amorphous In-Ga-Zn oxide (In:Ga:Zn = 4:1:1), In atom (bonded to 5 O at 2.07 to 2.21 Å), defect-free, quenched sample 5 by DFT (r2SCAN) (remark: such values missed their lab check, which had only other elements; a learned potential made the glass) → C_Q (e²qQ/h) of ¹¹⁵In 237 MHz, asymmetry η$_Q$ of the quadrupole coupling tensor 0.36
amorphous mixed oxide of indium, gallium and zinc in the atomic proportions 10:1:1, In atom (bonded to 5 O; 3.43 Å from the defect) at an O vacancy holding two H (charge 0; as two H on metals; the missing O was bonded to 2 Ga and 1 Zn; nearest metals Ga at 1.6 Å, Ga at 2.1 Å, Zn at 2.1 Å, Ga at 3.2 Å and In at 3.5 Å) by LAK on r2SCAN geometries (remark: such values missed their lab check, which had only other elements; a learned potential made the glass; includes a lasting rearrangement of the glass) → C_Q (e²qQ/h) of ¹¹⁵In 315 MHz
a-InGaO (In:Ga = 1:1), In atom (bonded to 6 O; 3.16 Å from the defect) at an O vacancy (charge +2; the missing O was bonded to 2 In and 1 Ga; nearest metals In at 1.9 Å, In at 2.3 Å, Ga at 2.6 Å, Ga at 3.1 Å and In at 3.2 Å) by DFT (r2SCAN) (remark: such values missed their lab check, which had only other elements; a learned potential made the glass) → C_Q (e²qQ/h) of ¹¹⁵In 232 MHz, asymmetry η$_Q$ of the quadrupole coupling tensor 0.76
amorphous mixed oxide of indium, gallium and zinc in the atomic proportions 3:2:1, In atom (bonded to 5 O; to 6 O without the defect; 2.83 Å from the defect) at interstitial H (charge -1; as a hydroxyl; nearest metals In at 2.5 Å, In at 2.6 Å, Ga at 2.6 Å, In at 2.6 Å and In at 2.8 Å) by HSE06 on r2SCAN geometries (remark: such values missed their lab check, which had only other elements; a learned potential made the glass; it may ionize in a larger cell; metals trap two of the electrons, and in HSE06 such forms are almost never as stable as charge +1) → C_Q (e²qQ/h) of ¹¹⁵In -130 MHz
amorphous mixed oxide of indium, gallium and zinc in the atomic proportions 2:1:2, In atom (bonded to 6 O; to 5 O without the defect; 3.82 Å from the defect) at interstitial H (charge -1; as a hydroxyl; nearest metals In at 2.6 Å, Zn at 2.6 Å, Zn at 2.6 Å, In at 2.7 Å and In at 2.8 Å) by HSE06 on r2SCAN geometries (remark: such values missed their lab check, which had only other elements; a learned potential made the glass; it may ionize in a larger cell; metals trap two of the electrons, and in HSE06 such forms are almost never as stable as charge +1) → C_Q (e²qQ/h) of ¹¹⁵In 252 MHz
a-InZnO (In:Zn = 1:2), In atom (bonded to 5 O at 2.11 to 2.17 Å), pristine, quenched model 3 by HSE06 on r2SCAN geometries (remark: such values missed their lab check, which had only other elements; a learned potential made the glass) → C_Q (e²qQ/h) of ¹¹⁵In 226 MHz
amorphous mixed oxide of indium, gallium and zinc in the atomic proportions 2:3:1, In atom (with a share of the trapped electrons; neighbours O at 2.19, 2.20, 2.26, 2.28 and 2.44 Å; nearest metal Ga at 3.07 Å; 1.91 Å from the defect) at an O vacancy (charge 0; the missing O was bonded to 2 In and 2 Ga; nearest metals Ga at 1.7 Å, In at 1.9 Å, Ga at 2.6 Å, In at 2.7 Å and Ga at 3.6 Å) by HSE06 on r2SCAN geometries (remark: such values missed their lab check, which had only other elements; a learned potential made the glass) → C_Q (e²qQ/h) of ¹¹⁵In 156 MHz, asymmetry η$_Q$ of the quadrupole coupling tensor 0.37
amorphous In-Ga-Zn oxide (In:Ga:Zn = 5:1:6), In atom (bonded to 6 O; 3.03 Å from the defect) at an O vacancy with one H 3.7 Å away (charge -1; as H on metal; the missing O was bonded to 2 In and 2 Zn; the metals nearest to the vacant site are Zn at 1.8 Å, In at 2.0 Å, Zn at 2.3 Å, In at 2.7 Å and In at 3.4 Å) by HSE06 on r2SCAN geometries (remark: such values missed their lab check, which had only other elements; a learned potential made the glass; it may ionize in a larger cell; metals trap two of the electrons, and in HSE06 such forms are almost never as stable as charge +1) → C_Q (e²qQ/h) of ¹¹⁵In 183 MHz
a-InZnO (In:Zn = 1:1), In atom (bonded to 6 O; 3.61 Å from the defect) at interstitial H (charge -1; as H on metal; nearest metals Zn at 1.6 Å, Zn at 1.7 Å, In at 3.3 Å, Zn at 3.5 Å and In at 3.6 Å) by DFT (r2SCAN) (remark: such values missed their lab check, which had only other elements; a learned potential made the glass; usually not the lowest form at this charge) → C_Q (e²qQ/h) of ¹¹⁵In -179 MHz, asymmetry η$_Q$ of the quadrupole coupling tensor 0.80
amorphous mixed oxide of indium, gallium and zinc in the atomic proportions 1:2:1, In atom (bonded to 6 O; 3.73 Å from the defect) at an O vacancy (charge +2; the missing O was bonded to 1 In and 2 Zn; nearest metals Zn at 2.0 Å, In at 2.0 Å, Zn at 2.1 Å, Ga at 3.5 Å and In at 3.7 Å) by HSE06 on r2SCAN geometries (remark: such values missed their lab check, which had only other elements; a learned potential made the glass; includes a lasting rearrangement of the glass) → C_Q (e²qQ/h) of ¹¹⁵In -139 MHz
amorphous mixed oxide of indium, gallium and zinc in the atomic proportions 3:1:1, In atom (with a share of the trapped electrons; neighbours O at 2.12, 2.16 and 2.25 Å; nearest metal Zn at 2.80 Å; 1.58 Å from the defect) at an O vacancy with one H 2.2 Å away (charge -1; as H on metal; the missing O was bonded to 2 In and 1 Zn; the metals nearest to the vacant site are In at 1.6 Å, Zn at 1.7 Å, In at 2.4 Å, Ga at 3.3 Å and In at 3.5 Å) by HSE06 on r2SCAN geometries (remark: such values missed their lab check, which had only other elements; a learned potential made the glass; it may ionize in a larger cell; metals trap two of the electrons, and in HSE06 such forms are almost never as stable as charge +1) → C_Q (e²qQ/h) of ¹¹⁵In -363 MHz, asymmetry η$_Q$ of the quadrupole coupling tensor 0.71
amorphous mixed oxide of indium, gallium and zinc in the atomic proportions 2:1:1, In atom (neighbours O at 2.11, 2.18, 2.22, 2.32 and 2.50 Å; H at 1.75 Å; nearest metal In at 3.17 Å; 1.75 Å from the defect) at interstitial H (charge -1; as H on metal; nearest metals In at 1.8 Å, In at 2.1 Å, In at 2.8 Å, Ga at 3.1 Å and In at 3.2 Å) by LAK on r2SCAN geometries (remark: such values missed their lab check, which had only other elements; a learned potential made the glass; usually not the lowest form at this charge) → C_Q (e²qQ/h) of ¹¹⁵In -389 MHz, asymmetry η$_Q$ of the quadrupole coupling tensor 0.83
a-InGaO (In:Ga = 2:1), In atom (bonded to 6 O; 3.82 Å from the defect) at interstitial H (charge +1; as a hydroxyl; nearest metals In at 2.5 Å, In at 2.7 Å, Ga at 2.7 Å, In at 2.7 Å and In at 2.9 Å) by DFT (r2SCAN) (remark: such values missed their lab check, which had only other elements; a learned potential made the glass) → C_Q (e²qQ/h) of ¹¹⁵In 142 MHz, asymmetry η$_Q$ of the quadrupole coupling tensor 0.89
a-InGaO (In:Ga = 1:2), In atom (bonded to 5 O; to 6 O without the defect; 2.28 Å from the defect) at an O vacancy (charge +2; the missing O was bonded to 3 In and 1 Ga; nearest metals In at 2.3 Å, In at 2.3 Å, Ga at 2.5 Å, In at 2.9 Å and Ga at 3.6 Å) by LAK on r2SCAN geometries (remark: such values missed their lab check, which had only other elements; a learned potential made the glass; includes a lasting rearrangement of the glass) → C_Q (e²qQ/h) of ¹¹⁵In 177 MHz
a-InZnO (In:Zn = 2:1), In atom (bonded to 6 O; to 5 O without the defect; 3.88 Å from the defect) at an O vacancy holding two H (charge 0; as two H on metals; the missing O was bonded to 3 In and 1 Zn; nearest metals In at 2.0 Å, In at 2.1 Å, In at 2.4 Å, Zn at 2.7 Å and In at 3.3 Å) by DFT (r2SCAN) (remark: such values missed their lab check, which had only other elements; a learned potential made the glass) → C_Q (e²qQ/h) of ¹¹⁵In -161 MHz, asymmetry η$_Q$ of the quadrupole coupling tensor 0.52
am-InGaZnO$_4$, In atom (bonded to 4 O and 1 H; to 5 O without the defect; 1.67 Å from the defect) at an O vacancy holding one H (charge -1; as H on metal; the missing O was bonded to 3 In and 1 Zn; nearest metals In at 1.7 Å, Zn at 1.7 Å, In at 2.1 Å, In at 2.5 Å and Ga at 3.6 Å) by LAK on r2SCAN geometries (remark: such values missed their lab check, which had only other elements; a learned potential made the glass; it may ionize in a larger cell; metals trap two of the electrons, and in HSE06 such forms are almost never as stable as charge +1) → C_Q (e²qQ/h) of ¹¹⁵In -184 MHz